DFT results

1. elementary step RuF5* + Si* → RuF4* + SiF* on Ru(0001): RPBE//rev-vdW-DF2 E_a relative to separately adsorbed reactants 0.47 eV
2. unsupported 4-cation-layer (001) slab cleaved from ferroelectric o-HfO2 (Pca21), polar axis c, with 1 × (F⁻ added on the positive face and O replaced by F on the negative face) per 26 Å² cell: r2SCAN+rVV10 (remark: not checked against measurements) mean nearest-neighbor cation–anion distance in cation layer 1 from the polarization's positive face 2.058 Å, mean nearest-neighbor cation–anion distance in cation layer 2 from the polarization's positive face 2.138 Å, mean nearest-neighbor cation–anion distance in cation layer 3 from the polarization's positive face 2.132 Å, mean nearest-neighbor cation–anion distance in cation layer 4 from the polarization's positive face 2.086 Å
3. am-InGaZnO4, 16 O atoms (those within 4 Å of the defect) at an O vacancy holding one H (charge -1; as H on metal; the missing O was bonded to 1 In, 1 Ga and 1 Zn; nearest metals In at 1.8 Å, Zn at 1.9 Å, Ga at 2.1 Å, In at 2.7 Å and In at 3.5 Å): DFT (r2SCAN) (remark: not checked against measurements; a learned potential made the glass; it may ionize in a larger cell; metals trap two of the electrons, and in HSE06 such forms are almost never as stable as charge +1; without the cell's charged background, about 0.2 eV higher per unit of positive charge) mean initial-state O 1s core-level shift (CLS) in binding energy vs. the same atoms without the defect -0.07 eV
4. a-SiO2 (4.1 Si-CH3/nm²), surface C atom (bonded to 3 H; 1.3 Å below the adsorbate-free surface's top heavy atom) beside reacted atomic Cl (bonded to the surface, from which CH3 came loose), coverage 0.69 per nm²: r2SCAN ΔSCF on r2SCAN+rVV10 geometries (remark: its lab check passed, but had no case like this; one small patch, and a learned potential made the glass; other products may be lower; about the mean of a spin-split line) E_B(C 1s) (adsorbate-free surface E_vac = 0, calibrated to one experimental line) 290.35 eV
5. amorphous In-Ga-Zn oxide (In:Ga:Zn = 2:1:3), O atom (bonded to 2 In and 2 Zn; 2.82 Å from the defect) at an O vacancy holding one H (charge +1; as H on metal; the missing O was bonded to 2 In and 1 Zn; nearest metals Zn at 1.8 Å, In at 2.0 Å, In at 2.3 Å, In at 3.3 Å and Zn at 3.5 Å): HSE06 on r2SCAN geometries (remark: such values missed their lab check; a learned potential made the glass) ¹⁷O quadrupolar coupling constant C_Q -2.04 MHz
6. dissociation of adsorbed CH2CHCHCH2O into adsorbed CH2CHCHCH2 and O on Rh(211): harmonic transition-state theory on RPBE//rev-vdW-DF2 log10 k_fwd (s⁻¹) at 200 °C 5.7, log10 k_fwd (s⁻¹) at 300 °C 7.1, log10 k_fwd (s⁻¹) at 400 °C 8.1, lg(k_rev/s⁻¹) at 300 °C, site-normalised, unit coverages -1.8
7. adsorbed NF3 on the Si0.5Ge0.5(100)-2×1 surface with singly Cl-terminated dimers (one Cl per dimer atom), coverage 0.82 per nm², reacted: split into NF (on Ge and Si), F (on Si) and F (on Ge), 2 F-N bonds opened: HSE06-D3//r2SCAN+rVV10 (remark: not checked against measurements; one random arrangement of the alloy; other products may be lower) reactive chemisorption energy, gas-phase reference (negative = exothermic) -4.73 eV
8. gas-phase ion-pair formation e⁻ + AlH(iPr) → AlH⁻ + iPr⁺ + e⁻: B2GP-PLYP-D3(BJ)//ωB97X-D3(BJ) (remark: not checked against measurements) thermochemical threshold at 0 K 8.75 eV
9. Cu in Fm-3m, V on Cu's site at the top of the slip by 1/6[11-2] on (111): DFT (r2SCAN) m_V at the fault-plane nearest site 2.07 Bohr magnetons, magnetic moment of V far from the fault 2.01 Bohr magnetons
10. cubic BN, vacancy-C pair (V_B–C_B), in its lowest form at each charge: hybrid DFT (HSE06) (remark: not checked against measurements) minimum principal component of the elastic dipole tensor for q = 0 (positive = expansive) -4.6 eV, intermediate eigenvalue of the elastic dipole tensor in charge state 0 (positive for lattice expansion) -3.9 eV, largest principal value of the elastic dipole tensor in charge state 0 (positive for lattice expansion) 6.4 eV
11. gas-phase protolysis Ru(CH3)Cp(CO)2 + CH3OH → Ru(CH3O)Cp(CO)2 + CH4: PW6B95-D3(BJ)//ωB97X-D3(BJ) (remark: the same calculation in ωB97M-V missed its lab check on transition metals' reaction enthalpies) molar reaction enthalpy Δ_rH at T = 298 K 1.3 kJ/mol
12. GaN (wurtzite), Lu content 33.3% of cation sites, stress-free, one quasi-random Ga32Lu16N48 cell: hybrid DFT (HSE06) (remark: the same calculation in r2SCAN+rVV10 missed its lab check) ε_∞ perpendicular to c 5.41, ion-clamped dielectric constant parallel to c 5.54
13. Cd solute at the (11-21)[1-100] symmetrical tilt grain boundary in hcp Ti, one solute atom per 0.74 nm²: DFT (r2SCAN) (remark: only its sign was checked against measurements; the host has moments that may be an artifact) Rice-Wang ΔW_sep per solute, no solute migration to a better surface site after cleavage (< 0 embrittling) -1.12 eV, change in work of separation per unit area (solute left in its as-cleaved position) -0.24 J/m^2
14. amorphous oxide with a metal composition of In:Ga:Zn = 2:1:1, In atom (bonded to 6 O; 3.71 Å from the defect) at an O vacancy (charge 0; the missing O was bonded to 2 In, 1 Ga and 1 Zn; nearest metals Ga at 1.7 Å, In at 2.0 Å, In at 2.2 Å, Zn at 2.2 Å and Zn at 3.1 Å): DFT (r2SCAN) (remark: not checked against measurements; a learned potential made the glass; it may ionize in a larger cell; with the core hole its sign may differ) In 1s binding energy shift in the initial-state approximation, relative to the In mean in the pristine film -0.05 eV, initial-state ΔBE(In 1s) vs. the same atom without the defect 0.03 eV
15. Ca-doped polar orthorhombic Hf0.5Zr0.5O2 (Pca2₁) with Ca on 3.12% of cation sites and charge-compensating vacancies on 1.56% of O sites, clamped to the polar phase's (111) plane at -2% biaxial strain, in its own lowest orientation, one quasi-random Zr16Hf15CaO63 cell: r2SCAN+rVV10 effective coordination number of calcium 6.0, mean bond length around Ca 2.282 Å, effective coordination number of hafnium 6.7, mean bond length around Hf 2.115 Å, effective coordination number of zirconium 6.7, mean bond length around Zr 2.130 Å
16. bixbyite In2O3, substitutional Bi on the In site, on the In site with 6 O neighbours at a mean 2.19 Å, net spin 0 μB at charge +2 and 1 μB at charge +1, in a metastable form at charge +2: hybrid DFT (HSE06) (remark: from an extrapolated curve; such barriers missed their lab check, and real ones can be far lower) classical electron-capture energy barrier from the crossing of the configuration-coordinate curves, initial charge +2 0.00 eV, Marcus activation energy for electron capture by the defect in charge state +2 0.00 eV
17. NiSi2 film grown by thermal ALD from successive Ni(PF3)4, SiCl4 and H2 exposures, in that order, on Si-terminated NiSi2(111), doses: 10 Pa for 2 s then 100 Pa for 10 s then 100 Pa for 10 s, with 5 s purges: a mean-field microkinetic model on r2SCAN+rVV10//rev-vdW-DF2 (worse than guessing on published processes) (remark: this model missed its lab check; no growth of NiSi2; that may be false, as this functional puts deposition too far uphill) net Ni GPC at 100 °C 0.00 atoms/nm², net Si GPC at 100 °C 0.00 atoms/nm², net Ni GPC at 200 °C 0.00 atoms/nm², net Si GPC at 200 °C 0.00 atoms/nm², net Ni GPC at 300 °C 0.00 atoms/nm², net Si GPC at 300 °C 0.00 atoms/nm²
18. rutile TiO2 with 1 Ti replaced by Al and 1 O by Cl in a supercell of 8 formula units, lowest arrangement found, stress-free, space group Cm: r2SCAN+rVV10 (remark: not checked against measurements) mean bond distance around Al 1.909 Å, shortest Al bond length 1.833 Å, Al effective coordination number 5.3, maximum displacement of aluminum atoms from their ideal sites 0.20 Å, mean bond distance around Ti 1.935 Å, shortest Ti bond length 1.793 Å
19. gaseous SbH2(SiMe3)⁻, doublet, anion of: dihydrido(trimethylsilyl)antimony: ωB97X-D3(BJ) (remark: the ion is at best metastable) charge on the Sb atom from Hirshfeld population analysis (HPA) -0.35 e, Hirshfeld net atomic charge of each hydrogen atom bonded only to the central antimony atom -0.16 e, Hirshfeld charge on the trimethylsilyl ligand -0.32 e, Hirshfeld spin population on the Sb atom 0.50, Hirshfeld N_α − N_β for each terminal H on the central Sb 0.19, Hirshfeld spin population on the trimethylsilyl ligand 0.11
20. an isolated pair of neutral Cr and Ta atoms, lowest electronic state found, spin-unrestricted: scalar-relativistic r2SCAN S² expectation value at an internuclear distance of 0.7 Å 0.75, S² expectation value at an internuclear distance of 0.8 Å 0.75, S² expectation value at an internuclear distance of 0.9 Å 0.75, S² expectation value at an internuclear distance of 1 Å 0.75, S² expectation value at an internuclear distance of 1.1 Å 0.75, S² expectation value at an internuclear distance of 1.2 Å 0.75
21. amorphous Ga-Zn oxide (Ga:Zn = 2:1), metal with a share of the trapped electrons at interstitial H (charge -1; with two electrons trapped on metals): HSE06 on r2SCAN geometries (remark: such values missed their lab check; a learned potential made the glass; most sites include a lasting rearrangement of the glass; most sites are probably less stable than at charge +1) site-averaged magnitude of the ⁷¹Ga NMR quadrupolar coupling C_Q (7 such Ga sites) 28.4 MHz, lower end of the range of unsigned ⁷¹Ga quadrupole couplings C_Q at 7 such gallium sites 22.2 MHz, maximum magnitude of C_Q(⁷¹Ga) over 7 such Ga sites 35.2 MHz, SD (1σ) of absolute ⁷¹Ga C_Q values (7 Ga sites) 4.3 MHz
22. clean Mo(110) surface, inhibitor layer of CF3C2H4SH (bound by CF3C2H4SH → C3H4SF3* + ½ H2), 1.54 nm² cell: RPBE//r2SCAN+rVV10 (remark: r2SCAN+rVV10 missed its lab check on layers' densities and losses; its electronic state is in doubt) reaction energy per newly adsorbed molecule as the surface density rises from 3.9 to 4.6 molecules/nm² -0.81 eV, reaction energy per newly adsorbed molecule as the surface density rises from 4.6 to 5.2 molecules/nm² 0.36 eV, reaction energy per newly adsorbed molecule as the surface density rises from 5.2 to 5.9 molecules/nm² 0.75 eV, reaction energy per newly adsorbed molecule as the surface density rises from 5.9 to 6.5 molecules/nm² 5.45 eV
23. SiCl2N(CH3)2(a) → SiClN(CH3)2(a) + Cl(a) on the Si-terminated (112) face of the tetragonal polymorph of WSi2: RPBE//rev-vdW-DF2 (remark: not checked against measurements) reaction energy for separately adsorbed reactants and products -0.29 eV
24. gas-phase dissociation La(iPrCp)2 → La(iPrCp) + iPrCp: r2SCAN-D4//ωB97X-D3(BJ) (remark: not checked against measurements; a ground state's spin is unsure) D_0 4.02 eV